Simulation summary

Q: What does PBEsol on HSE06 geometries give for a substitutional Cl impurity at the O site (ClO) in monoclinic zirconia (charge 0, spin 1/2, on the O site with 3 Zr at a mean 2.09 Å, about C1 symmetry, nucleus: Zr with 6 O at 2.10 to 2.27 Å and 1 Cl at 2.44 Å, with the most spin)?
A: The net spin on the atom (in its Voronoi cell) is 0.291 electrons.

Task: estimate the r2SCAN on HSE06 geometries result for a substitutional F impurity at the O site complexed with the O vacancy (FO–VO) in baddeleyite-type hafnium oxide (charge 0, spin 1/2, on the O site with 4 Hf at a mean 2.20 Å and the O site with 3 Hf at a mean 2.08 Å, about C1 symmetry, nucleus: F with 3 Hf at 2.13 to 2.26 Å, part of the defect, 2.21 Å from the atom with the most spin).
Answer: net spin on the atom (in its Voronoi cell) 0.047 electrons

Task: estimate the DD-PBE0 on HSE06 geometries result for substitutional Au complexed with a H interstitial (Au<sub>Si</sub>–H<sub>i</sub>) in diamond cubic silicon (Fd-3m) (charge +1, spin 1/2, about C1 symmetry, nucleus: Si with 4 Si at 2.35 to 2.36 Å, 3.78 Å from the atom with the most spin).
Answer: net spin on the atom (in its Voronoi cell) 0.029 electrons

Q: What does r2SCAN on HSE06 geometries give for interstitial N next to interstitial N in 4H-SiC (P63mc) (4H polytype, charge -1, spin 1/2, about C1 symmetry, nucleus: C with 4 Si at 1.83 to 1.96 Å, 2.3 Å from the atom with the most spin) (remark: this charge is never the stable one)?
A: The net spin on the atom (in its Voronoi cell) is 0.120 electrons.

Q: What does r2SCAN on HSE06 geometries give for a F interstitial (F<sub>i</sub>) in quartz (silica) (P3<sub>2</sub>21) (charge 0, spin 1/2, about C1 symmetry, nucleus: Si with 4 O at 1.61 to 1.62 Å, 6.52 Å from the atom with the most spin)?
A: The net spin on the atom (in its Voronoi cell) is 0.001 electrons.

Task: estimate the r2SCAN on HSE06 geometries result for a C interstitial (C<sub>i</sub>) in α-alumina (charge +1, spin 1/2, about C1 symmetry, nucleus: O with 4 Al at 1.86 to 1.91 Å, 2.36 Å from the atom with the most spin) (remark: this charge is never the stable one).
Answer: net spin on the atom (in its Voronoi cell) 0.021 electrons

Q: What does PBEsol on HSE06 geometries give for a vacancy of Si next to interstitial H in zinc-blende SiGe (F-43m) (an ordered alloy, charge -1, spin 1, about C3v symmetry, nucleus: Ge with 4 Si at 2.40 Å, 4.06 Å from the atom with the most spin, mean of 3 alike)?
A: The net spin on the atom (in its Voronoi cell) is 0.024 electrons.

Q: What does DD-PBE0 on HSE06 geometries give for the Hf vacancy (VHf) in tetragonal hafnium silicate (HfSiO<sub>4</sub>) (I4<sub>1</sub>/amd) (charge +1, spin 1/2, about C1 symmetry, nucleus: Hf with 8 O at 2.09 to 2.28 Å, 4.56 Å from the atom with the most spin) (remark: the state is in doubt)?
A: The net spin on the atom (in its Voronoi cell) is 0.000 electrons.

Task: estimate the HSE06 result for a vacancy of N next to a vacancy of Si in beta-Si3N4 (P63/m) (charge 0, spin 1/2, on the N site with 3 Si at a mean 1.73 Å, about Cs symmetry, nucleus: Si with 4 N at 1.71 to 1.75 Å, 1.71 Å from the atom with the most spin, mean of 2 alike).
Answer: net spin on the atom (in its Voronoi cell) 0.004 electrons, net s spin on the atom (in its PAW sphere) -0.003 electrons, net p spin on the atom (in its PAW sphere) -0.006 electrons and net d spin on the atom (in its PAW sphere) 0.008 electrons

Q: What does r2SCAN on HSE06 geometries give for Ga on the N site (GaN) in wurtzite gallium nitride (charge 0, spin 1, about C3v symmetry, nucleus: N with 4 Ga at 1.92 to 1.97 Å, 3.39 Å from the atom with the most spin, mean of 3 alike)?
A: The net spin on the atom (in its Voronoi cell) is 0.034 electrons.

Task: estimate the PBEsol on HSE06 geometries result for B on Si's site next to a vacancy of N in Si2N2O (Cmc21) (charge -1, spin 1/2, about C1 symmetry, nucleus: Si with 1 O at 1.64 Å and 3 N at 1.71 to 1.75 Å, 4.84 Å from the atom with the most spin) (remark: this charge is never the stable one).
Answer: net spin on the atom (in its Voronoi cell) 0.013 electrons

Q: What does HSE06 give for a substitutional W impurity at the In site complexed with the In vacancy (WIn–VIn) in monoclinic IGZO (InGaZnO<sub>4</sub>) (P2/m) (Ga and Zn ordered in rows, charge +2, spin 1, on the In site with 6 O at a mean 2.19 Å and the In site with 6 O at a mean 2.19 Å, about C2 symmetry, nucleus: W with 6 O at 1.80 to 2.07 Å, part of the defect, 5.2 Å from the atom with the most spin)?
A: The net spin on the atom (in its Voronoi cell) is 0.000 electrons.